acetic acid adsorbed on Si(100)-(2×1), with one H on each dimer atom (associative (non-dissociative) adsorption at 0.85 nm⁻²) was studied in rev-vdW-DF2//r2SCAN+rVV10 (remark: not checked against measurements; at best metastable, as a reacted form is lower in r2SCAN+rVV10), where its adsorption energy (negative if bound) equals -0.32 eV.
Within HSE06-D3//r2SCAN+rVV10, iPrOH adsorbed on bare monoclinic HfO2(-111) (associative (non-dissociative) adsorption at 0.76 nm⁻²) is found to have an adsorption energy (negative if bound) of -1.65 eV.
Mo(CO)₆ on β-Si₃N₄(0001) (6.0 F/nm², 6.0 NH/nm²) (associative (non-dissociative) adsorption at 0.67 nm⁻²) was studied in RPA+rSE@PBEsol//r2SCAN+rVV10 (remark: not checked against measurements), where its adsorption energy (negative if bound) equals -0.51 eV.
Hf(NEt2)4 adsorbed on amorphous SiO2 with 4.1 OH per nm² (associative (non-dissociative) adsorption at 0.34 nm⁻²) was studied in rev-vdW-DF2//r2SCAN+rVV10 (remark: the same calculation in r2SCAN+rVV10 missed its lab check; one small patch, and a learned potential made the glass; the surface is metastable, as it has a lower form; at best metastable, as a reacted form is lower in r2SCAN+rVV10), where its adsorption energy (negative if bound) equals -1.15 eV.
Mo(CH2CHCH2)4 adsorbed on Mo(110) was studied in r2SCAN+rVV10//rev-vdW-DF2 (remark: the same calculation in rev-vdW-DF2 missed its lab check), where its adsorption energy (negative if bound) equals -2.95 eV and its formation energy (against Mo(s), CH4(g) and H2(g)) equals 11.90 eV.
HfI₄ adsorbate on a fluorinated α-Al₂O₃(0001) slab, 15.3 bridging F atoms/nm² (associative (non-dissociative) adsorption at 0.73 nm⁻²) was studied in ωB97M-V//r2SCAN+rVV10 (remark: not checked against measurements), where its adsorption energy (negative if bound) equals -0.53 eV.
RuCpEt(CO)2 adsorbed on bare Cu(111) (associative (non-dissociative) adsorption at 1.14 nm⁻²) was studied in r2SCAN+rVV10 (remark: this method missed its lab check), where its adsorption energy (negative if bound) equals -0.86 eV.
Within RPBE-D3//r2SCAN+rVV10, EtSH adsorbed on Si0.5Ge0.5(100)-(2×1), with one H on each dimer atom (associative (non-dissociative) adsorption at 0.82 nm⁻²) (remark: not checked against measurements; one random arrangement of the alloy) is found to have an adsorption energy (negative if bound) of -0.27 eV.
Within r2SCAN+rVV10, O₃/monolayer WSe₂, freestanding (associative (non-dissociative) adsorption at 0.66 nm⁻²) (remark: not checked against measurements; the gap nearly closes, so it's sensitive to the cell and method) is found to have an adsorption energy (negative if bound) of -0.34 eV.
SiH(NMe2)3 adsorbed on Ru(0001), with a quarter layer of O in hcp hollows (2×2) (associative (non-dissociative) adsorption at 0.99 nm⁻²) was studied in rev-vdW-DF2 (remark: not checked against measurements; at best metastable, as a reacted form is lower in r2SCAN+rVV10), where its adsorption energy (negative if bound) equals -1.51 eV.
HfCp(NMe2)3 adsorbed on Ge(100)-(2×1), with one H on each dimer atom (associative (non-dissociative) adsorption at 0.78 nm⁻²) was studied in rev-vdW-DF2//r2SCAN+rVV10 (remark: not checked against measurements), where its adsorption energy (negative if bound) equals -0.61 eV.
Within rev-vdW-DF2, MoOI₂ surface species on an MoSi₂(112) slab (tetragonal, Si-terminated) (remark: this method missed its lab check; some starts fell apart, so it may be short-lived) is found to have an adsorption energy (negative if bound) of -4.60 eV and a formation energy (against Mo(s), HI(g), H2O(g) and H2(g)) of -3.65 eV.